First-principles data

Crystal & Symmetry & System & Theory & Result \\
\hline
wurtzite GaN & P63mc & Ge on Ga's site next to S on N's site & HSE06 hybrid DFT & pairing energy for $\mathrm{Ge_{Ga}}^{•}$ + $\mathrm{S_{N}}^{•}$ → ($\mathrm{Ge_{Ga}}$–$\mathrm{S_{N}}$)$^{••}$ (energy released on pairing) -0.75 eV \\
monoclinic hafnium oxide & P2$_{1}$/c & $\mathrm{Si_{Hf}}$-$\mathrm{Ba_{Hf}}$ associate & HSE06 hybrid DFT & pairing energy for $\mathrm{Ba_{Hf}}$′′ + $\mathrm{Si_{Hf}}^{×}$ → ($\mathrm{Ba_{Hf}}$–$\mathrm{Si_{Hf}}$)′′ (energy released on pairing) 1.39 eV \\